Simulation summary

compound & space group & system & theory & calculated band gap [eV] \\
\hline
ordered BeMgSe1.5Te0.5 & R3m & -1% uniaxial strain parallel to [1-100] & hybrid DFT (HSE06) & 1.93 \\
ordered Zr2PSe1.5S0.5 & Pm & -0.75% uniaxial strain parallel to [100] & HSE06+D3(BJ) & 0.00 \\
VWNbC3 & Imm2 & - & hybrid DFT (HSE06) & 0.00 \\
Ta2MoSe4Te2 & P3m1 & -1.2% uniaxial strain parallel to [11-20] & r2SCAN+rVV10 & 0.00 \\